Computed values

DFT (r2SCAN) predicts that Y3Au2 in P4/mbm, #127 has a density of states within about 0.2 eV of the Fermi level of 1.175 states/eV per atom.
DFT (PBEsol) gives a neutral Mg-on-Ag antisite in YAgMg in P31m (27-atom cell, from the pure elements) a formation energy of 0.31 eV.
DFT (PBEsol) predicts that a (11-20)-oriented surface of BeMgO2 in P3m1, #156 (9.1 Å film) (remark: doubtful: it includes the strain energy of another functional's geometry) has a surface energy of 0.96 J/m2.
DFT (PBE) predicts that a (11-20)-oriented surface of Li4AgCuSb2 in R3m, #160 (4.6 Å film) has an electron affinity of 2.86 eV.